A Ga_Si-C_Si pair in 4H-silicon carbide (4H polytype, charge 0, spin 1/2, on the hexagonal site of Si and the quasi-cubic site of Si, about Cs symmetry, nucleus: C with 1 C at 1.68 Å and 3 Si at 1.93 Å, 2.59 Å from the atom with the most spin) was studied in HSE06 hybrid DFT, where its A_iso(¹³C) equals 22.8 MHz, its dipolar ¹³C hyperfine coupling constant T (A∥ = a_iso + 2T) equals 5.31 MHz, its Voronoi spin population of the atom equals 0.047 electrons, its s-orbital spin population in the atom's PAW sphere equals 0.004 electrons and its p-orbital spin population in the atom's PAW sphere equals 0.029 electrons.